Computed values

underdense amorphous InGaZnO4 of density 4.75 g/cm³, O atom (neighbours Ga at 1.83 Å (which has 4 O), Zn at 1.90 Å (3 O), In at 2.10 Å (5 O); 2.88 Å from the defect) at an O vacancy (charge +2; the missing O was bonded to 2 Ga and 1 Zn; nearest metals Ga at 2.5 Å, Ga at 2.9 Å, Zn at 3.0 Å, Ga at 3.6 Å and In at 3.8 Å) by DFT-r2SCAN (remark: such values missed their lab check; a learned potential made the glass) → C_Q (e²qQ/h) of ¹⁷O 6.11 MHz, quadrupolar asymmetry parameter ηQ 0.52